Calculations on TaCl5 adsorbed on a full inhibitor layer of aniline (bound by aniline → C6H6N* + ½ H2; 1.9 per nm²), less one molecule per cell, on clean (0001) facet of Ru (1.57 nm² cell) with r2SCAN+rVV10 yield a shortest distance from the molecule's Cl to the surface's Ru of 2.43 Å, a shortest distance from the molecule's Ta to the surface's Ru of 2.52 Å, a height of the precursor's Ta above the undisturbed layer's top heavy atom of 0.0 Å and a net Bader charge of the adsorbed molecule of -0.89 e.